ordered Ge₀.₈₇₅Si₀.₁₂₅ (P3m1), -2.25% [112̄0] uniaxial strain by PBEsol -> average transverse strain 0.471 %